DFT results

Compound	Symmetry	System	Method	Result
AlGaNP	R3m, no. 160	-	WC	lowest ω_opt(Γ) (< 0 if imaginary) 116.8 1/cm
4H-germanium	-	(0001) in-plane biaxial strain of +4.5%	PBE	strain energy 38.77 meV atom⁻¹; mean in-plane stress σ_∥ (positive = tensile) 5.395 GPa
calcium hafnium cadmium carbide (Ca3Hf3Cd2C2)	P-4m2, no. 115	(001) in-plane biaxial strain of -3%	CHGNet 0.3.0 (machine-learned potential)	strain energy 20.91 meV atom⁻¹; mean in-plane stress σ_∥ (positive = tensile) -5.225 GPa
hcp ruthenium metal	P63/mmc, no. 194	-	PBEsol	D(E) averaged from about 0.2 eV below to about 0.2 eV above E_F 0.810 states/eV per atom; mean carrier speed at the Fermi energy 6.674 10⁵ m/s
Al4As3P	Cm, no. 8	fixed Ga4PAs3 cell	HSE03	calculated lowest direct bandgap 2.288 eV
silver copper sulfide (AgCuS)	Cmcm, no. 63	+2.4% uniaxial strain parallel to [100]	r²SCAN	longest Cu–X distance (X = first-shell neighbor) 2.302 angstrom; mean ε_trans -1.112 %
copper indium oxide (CuInO2)	R-3m, no. 166	at 20 GPa	PET-OMAD-S (machine-learned potential)	mean atomic volume 10.2 Å³ per atom
As2Ni6P	P-6, no. 174	-	PBEsol	D(E) averaged from about 0.2 eV below to about 0.2 eV above E_F 0.651 states/eV per atom